Computed values

## KBaSnNb3O9 (P3m1)
r²SCAN results
rms electron velocity at the Fermi level: 5.23 10⁵ m/s

## ilmenite-type TiSnO3 (R-3), (0001) surface
r²SCAN results
E_vac − E_VBM: 5.1 eV

## MgGa2SiP4 (I-42m), (001) surface
r²SCAN results
surface energy: 1.1 J/m^2

## monoclinic SnPd3O8 (No. 10), temperature: 300
Boltzmann equation in r²SCAN results
average κL at 300 K (BTE, r2SCAN): 41.47 W/(m K)
minimum over directions of the r2SCAN lattice thermal conductivity (LTC) at 300 K: 4.34 W/(m K)
ratio of the largest to the smallest principal lattice thermal conductivity at 300 K calculated with r2SCAN: 21.2
average frequency-normalised phonon broadening at 300 K at the r2SCAN level: 0.4 %
r2SCAN BTE coherent share of κ_lat at 300 K: 0.71 %

## Fe9Sn (P4/m), (130) surface
r²SCAN results
surface energy: 2.0 J/m^2

## AgGa3 (Pm-3m), (210) surface
r²SCAN+rVV10 results
surface energy: 0.6 J/m^2

## hexagonal ordered BiTa1.5Nb1.5S6 (No. 189), temperature: 300
Boltzmann equation in the hybrid HSE06 results
remark: k-mesh untested
average lattice thermal conductivity at 300 K from the Boltzmann transport equation (HSE06): 8.22 W/(m K)
min. principal κL (300 K, BTE, HSE06): 2.67 W/(m K)
lattice thermal conductivity anisotropy ratio κ_max/κ_min at 300 K (BTE, HSE06): 4.12

## Tl2PbIn2S5 (Cm)
r²SCAN results
mean atomic volume: 26 A^3/atom

## monoclinic ZnK2I4 (No. 4)
r²SCAN+rVV10 results
magnetic moment: 0.0 μB per atom

## HBO2 (R-3m)
r²SCAN+U results
formation enthalpy: -1.4 eV per atom
lab value: HBO2 (phase not stated): formation enthalpy = -794.25 kJ/mol, or -2.058 eV/atom (298.15 K)

## cubic Cs3AsS3 (No. 198), temperature: 300
Boltzmann equation in r²SCAN+rVV10 results
r2SCAN+vdW average phonon linewidth-to-frequency ratio at 300 K: 14.8 %

## hexagonal MoTiPa4 (No. 191)
PBEsol results
K0: 134 GPa